Calculated properties

* Pt4Y3Ca in I4/mmm: r2SCAN meta-GGA states at the Fermi level per eV per atom of its element (Ca 3d) 0.25, states at the Fermi level per eV per atom of its element (Y 4d) 0.52, states at the Fermi level per eV per atom of its element (Pt 5d) 0.17
* Y3Se4 in C2/m: r2SCAN+rVV10 states at the Fermi level per eV per atom of its element (Y 4d) 0.53, states at the Fermi level per eV per atom of its element (Se 4p) 0.051
* Sc4CuC2Sb in P-6m2: r2SCAN meta-GGA states at the Fermi level per eV per atom of its element (Sc 3d) 0.44, states at the Fermi level per eV per atom of its element (Cu 3d) 0.058, states at the Fermi level per eV per atom of its element (C 2p) 0.056, states at the Fermi level per eV per atom of its element (Sb 5s) 0.014, states at the Fermi level per eV per atom of its element (Sb 5p) 0.33
* Ir5NbTi6 in Cmmm: r2SCAN meta-GGA states at the Fermi level per eV per atom of its element (Ti 3d) 0.52, states at the Fermi level per eV per atom of its element (Nb 4d) 0.22, states at the Fermi level per eV per atom of its element (Ir 5d) 0.35